Computed values

MgCu3O4 in Cmmm by r2SCAN (remark: doubtful: the cell's symmetry or starting geometry may have kept it from a lower structure) => mean interatomic distance between copper and its 6 nearest neighbouring atoms 2.179 Å
Ac4CuAg3O4SeS3 in Cm by HSE06 => mean interatomic distance between copper and its 6 nearest neighbouring atoms 2.669 Å, mean interatomic distance between silver and its 6 nearest neighbouring atoms 2.752 Å